DFT results

| Formula | Space group | Case | Functional | Remark | Expansion normal to the sheet [Å] |
|---|---|---|---|---|---|
| Al | Fm3̄m | decohesion at a (111) layer of selenium atoms substituting for aluminum, 3.63 Se atoms/nm² (1 per 4 primitive in-plane cells), charge-neutral supercell, cleavage plane between atomic layers 2.30 Å apart, Se in the crystal prior to cleavage | r²SCAN | estimated from the stress that remains | 0.35 |
| Cu | Fm-3m | cleavage through a sheet of Pb on Cu sites in the (111) plane, 4.52 Pb per nm² or 1 per 4 primitive cells of the plane, neutral cell, cut between atomic planes 2.06 Å apart, with Pb in the crystal before cleaving | r²SCAN | estimated from the stress that remains | 0.35 |